[r2SCAN] monoclinic MgB16N16 [P2/m]: crystal density = 2.04 g cm⁻³, formation energy with respect to competing phases = 30 meV atom⁻¹, cohesive energy (E_coh) = 6.68 eV atom⁻¹, total density of states (TDOS) at EF = 0.02 per eV per atom
[r2SCAN] rhombohedral HfZn [R-3m]: max. atomic moment = 0.62 μB, magnetization = 0.00 T, spin polarization ratio at the Fermi energy (absolute value) = 0.00 %, energy advantage of parallel spin alignment over the best alternative arrangement = -17 meV per magnetic atom
[RPBE] Eu3GaO [I4/mcm], (100) surface: ΔE_H (RPBE) = -0.23 eV, DFT-RPBE NH2 adsorption energy = -0.92 eV, RPBE adsorption energy difference ΔE_H − ΔE_NH2 = 0.69 eV
[r2SCAN] hexagonal Zr2MoAl3 [P63/mmc]: bulk elastic modulus = 133 GPa
[r2SCAN+U] Ba3Cr2O8 [C2]: calculated Eg (direct) = 0.58 eV
[r2SCAN+rVV10] monoclinic Cu(NH3)2Br [C2/c] (remark: no self-trapped carrier was found): hole self-trapping energy = 0.00 eV
[the study of a defect (r2SCAN, against HSE06's band edges)] monoclinic Al4Si2C5 [P21/c], Ge_Si: ΔEf of the defect at midgap under optimal growth conditions for its formation = 1.02 eV
[PBEsol] monoclinic HfMo7N12(13-4) [Cm]: surface energy per unit area = 1.94 J m⁻²
[r2SCAN+rVV10] Y4PtTe5 [C2/m]: crystal density = 6.00 g cm⁻³, formation energy with respect to competing phases = 245 meV atom⁻¹, cohesive energy (E_coh) = 4.97 eV atom⁻¹
[r2SCAN+U] Ni(BF4)F [C2/c]: crystal density = 3.25 g cm⁻³, formation energy with respect to competing phases = -7 meV atom⁻¹
[the study of a defect (r2SCAN+rVV10, against HSE06's band edges, with one trapped carrier's self-interaction removed)] monoclinic MgZn2SnPN5 [P21], Al_Sn: ΔEf of the defect at midgap under optimal growth conditions for its formation = 0.48 eV
[r2SCAN+rVV10] tetragonal Be2InTaN4 [I-42m]: modulus of elasticity in shear = 80 GPa, Young's modulus = 208 GPa
[r2SCAN] triclinic MnGa3Nb11WO36(100) [P1] (remark: may be polar): surface energy per unit area = 0.86 J m⁻²
[r2SCAN+rVV10] triclinic GdIn6GaSe20 [P1] (remark: the magnetic order is undecided): max. atomic moment = 6.97 μB, magnetization = 0.10 T, energy advantage of parallel spin alignment over the best alternative arrangement = 0.0 meV per magnetic atom
[r2SCAN] Lu6Hf3N10 [Cmc21]: crystal density = 11.75 g cm⁻³, formation energy with respect to competing phases = 11 meV atom⁻¹, cohesive energy (E_coh) = 6.88 eV atom⁻¹
[r2SCAN] tetragonal La10Al2N5 [P4/mmm]: crystal density = 6.06 g cm⁻³, formation energy with respect to competing phases = 36 meV atom⁻¹, cohesive energy (E_coh) = 5.18 eV atom⁻¹, total density of states (TDOS) at EF = 0.48 per eV per atom
[r2SCAN] tetragonal Y19Ir4In17 [P4/m]: heat of formation = -0.70 eV atom⁻¹
[r2SCAN+rVV10] orthorhombic TaSeS(100) [Pnma]: surface energy per unit area = 0.17 J m⁻²
[r2SCAN+rVV10] orthorhombic ordered Ga0.25Al0.75Sb [Pmn21]: bulk elastic modulus = 57 GPa
[r2SCAN+rVV10] tetragonal BaTa6Re4As4 [P4/mmm]: bulk elastic modulus = 128 GPa
[r2SCAN] triclinic RbLa3Hf4Sb2Te2O24 [P1]: crystal density = 7.13 g cm⁻³, formation energy with respect to competing phases = 37 meV atom⁻¹, cohesive energy (E_coh) = 5.94 eV atom⁻¹
[HSE06] triclinic ordered In0.5Ga0.5AlTe3 [P1]: calculated bandgap energy = 1.54 eV
[r2SCAN] orthorhombic Au3Al8(041) [Cmmm]: surface energy per unit area = 0.91 J m⁻²
[r2SCAN] orthorhombic GeSBrCl [Pna21]: crystal density = 2.91 g cm⁻³, formation energy with respect to competing phases = 6 meV atom⁻¹, cohesive energy (E_coh) = 3.07 eV atom⁻¹